r2SCAN+rVV10 gives a surface Ir atom (bonded to 9 Ir, and to Cl of the adsorbate; level with the adsorbate-free surface's top heavy atom; one of 3 alike) beside the adsorbed product of the step AlCl3 → AlCl2* + Cl* on bare Ir(111) (coverage 0.98 per nm²) (remark: the product may have lower forms) a shortest Ir–Ir bond length of 2.63 Å, an upper end of the Ir–Ir bond-length range of 2.81 Å and a distance from surface Ir to the bonded Cl atom of the adsorbate of 2.50 Å.